Simulation summary

Calculations on Na₂Al₂Si₃O₁₀·2H₂O (Fdd2, #43) with DFT-r2SCAN yield a number of electrons in occupied 3p states per Al atom of 0.7, an occupied Al 3p band centre relative to the VBM of -3.45 eV, a number of electrons in occupied 1s states per H atom of 0.4, an occupied H 1s band centre relative to the VBM of -6.67 eV, a number of electrons in occupied 3p states per Si atom of 0.9 and an occupied Si 3p band centre relative to the VBM of -4.15 eV.
With DFT-r2SCAN, we obtain for Pd₇SnSb₂As₂ (I4/mmm, #139) a number of electrons in occupied 4d states per Pd atom of 9.2, a mean energy of the filled palladium 4d states measured from the Fermi level of -3.49 eV, a number of electrons in occupied 5s states per Sn atom of 1.4, a mean energy of the filled tin 5s states measured from the Fermi level of -7.91 eV, a number of electrons in occupied 5p states per Sn atom of 2.5 and a mean energy of the filled tin 5p states measured from the Fermi level of -4.42 eV.